## double perovskite MgBa2TeO6, cell parameters taken from MgPb2TeO6
DFT (PBEsol) results
remark: doubtful
m_h* (harmonic average over directions): 1.157 mₑ

## SrSc2PbO6 (P4/mmm), at 2 GPa
DFT (PBEsol) results
density of states N(E) averaged over approximately E_F ± 0.2 eV: 0.970 states/eV per atom

## WMoTe4, sheet, strained -2.4% along both in-plane axes
DFT (PBE) results
ΔE vs. the undeformed cell: 15.05 meV atom⁻¹
mean in-plane stress (σ_xx + σ_yy)/2 (negative in compression): -2.718 N/m

## LuSbO3 (R-3, rhombohedral)
LDA (VWN) results
m_h* (harmonic average over directions): 5.652 mₑ

## GeSc2SeTe3 (Imm2, orthorhombic)
DFT (PBE) results
remark: doubtful: the gap is so narrow that the bands may be inverted
electron effective mass: 0.37 mₑ

## Pd3CoB4 (Pm)
PET-OMat-S (machine-learned potential) results
modulus of rigidity (Hill average): 56.52 GPa
polycrystalline Young's modulus (Hill): 155.4 GPa
Poisson's ratio (Hill): 0.375
longitudinal sound speed in the polycrystalline material: 5.677 km/s
S-wave velocity of the polycrystalline material: 2.541 km/s
Debye temperature from elastic wave velocities: 396.2 K

## Y2GaIn2As (Amm2)
DFT (PBE) results
volume per atom: 23.5 Å3/atom

## ScNbB4 (P6/mmm, hexagonal)
WC results
E_f: -0.99 eV per atom

## TiLi2Al (Fm-3m, cubic)
MACE-MPA-0 (machine-learned potential) results
modulus of rigidity (Hill average): 52.15 GPa
polycrystalline Young's modulus (Hill): 117.8 GPa
c11: 92.85 GPa
c12: 33.15 GPa
c44: 75.76 GPa
Poisson's ratio (Hill): 0.130

## CdZnSeTe (Pmm2), -1.6% biaxial strain in the (100) plane
SevenNet-l3i5+D3(BJ) (machine-learned potential) results
ΔE vs. the undeformed cell: 3.592 meV atom⁻¹
⟨σ_∥⟩ (tension positive): -1.266 GPa

## cubic LaAlO3 (Pm-3m), -2% biaxial strain in the (111) plane
DFT (r2SCAN) results
ΔE vs. the undeformed cell: 14.01 meV atom⁻¹
⟨σ_∥⟩ (tension positive): -10.71 GPa

## In2Ga3AlP6 (P3m1, trigonal)
GFN1-xTB (tight binding) results
modulus of rigidity (Hill average): 33.79 GPa
polycrystalline Young's modulus (Hill): 87.47 GPa
c11: 118.3 GPa
c12: 47.25 GPa
c13: 42.41 GPa
c33: 137.4 GPa